## Cu2FeInS4 (I-42m)
r2SCAN meta-GGA results
highest phonon frequency ω_max: 359 cm⁻¹
ωLO,max at Γ: 354 cm⁻¹
mean phonon frequency: 202 cm⁻¹
Debye temperature θD from the average phonon frequency: 387 K
width of the largest phonon bandgap: 72 cm⁻¹
zero-point energy: 37.5 meV atom⁻¹

## I1 S1 Sm1 (R-3m, no. 166)
r2SCAN+rVV10 results
highest phonon frequency ω_max: 311 cm⁻¹
ωLO,max at Γ: 311 cm⁻¹
mean phonon frequency: 143 cm⁻¹
Debye temperature θD from the average phonon frequency: 275 K
width of the largest phonon bandgap: 61 cm⁻¹
zero-point energy: 26.6 meV atom⁻¹

## clinopyroxene NaInGe2O6
r2SCAN meta-GGA results
highest phonon frequency ω_max: 917 cm⁻¹
ωLO,max at Γ: 917 cm⁻¹
mean phonon frequency: 373 cm⁻¹
Debye temperature θD from the average phonon frequency: 715 K
width of the largest phonon bandgap: 177 cm⁻¹
zero-point energy: 69.3 meV atom⁻¹

## L10 CoNi
r2SCAN meta-GGA results
highest phonon frequency ω_max: 302 cm⁻¹
mean phonon frequency: 211 cm⁻¹
Debye temperature θD from the average phonon frequency: 404 K
width of the largest phonon bandgap: 0 cm⁻¹
zero-point energy: 39.2 meV atom⁻¹
constant-volume specific heat capacity at 298 K: 0.388 J g⁻¹ K⁻¹

## F6 Pd1 Pt1 (R-3, no. 148)
r2SCAN meta-GGA results
highest phonon frequency ω_max: 612 cm⁻¹
ωLO,max at Γ: 610 cm⁻¹
mean phonon frequency: 293 cm⁻¹
Debye temperature θD from the average phonon frequency: 562 K
width of the largest phonon bandgap: 185 cm⁻¹
zero-point energy: 54.5 meV atom⁻¹

## Cd1 Ge2 P4 Zn1 (I-4, no. 82)
r2SCAN meta-GGA results
highest phonon frequency ω_max: 399 cm⁻¹
ωLO,max at Γ: 399 cm⁻¹
mean phonon frequency: 233 cm⁻¹
Debye temperature θD from the average phonon frequency: 446 K
width of the largest phonon bandgap: 54 cm⁻¹
zero-point energy: 43.2 meV atom⁻¹

## As1 Cd1 K1 (P4/nmm, no. 129)
r2SCAN+rVV10 results
highest phonon frequency ω_max: 190 cm⁻¹
ωLO,max at Γ: 190 cm⁻¹
mean phonon frequency: 113 cm⁻¹
Debye temperature θD from the average phonon frequency: 217 K
width of the largest phonon bandgap: 0 cm⁻¹
zero-point energy: 21.1 meV atom⁻¹

## H10 Mn3 N4 O2 S8 Sb4 (P-1, no. 2)
r2SCAN+rVV10 results
highest phonon frequency ω_max: 3519 cm⁻¹
ωLO,max at Γ: 3519 cm⁻¹
mean phonon frequency: 752 cm⁻¹
Debye temperature θD from the average phonon frequency: 1443 K
width of the largest phonon bandgap: 1723 cm⁻¹
zero-point energy: 139.9 meV atom⁻¹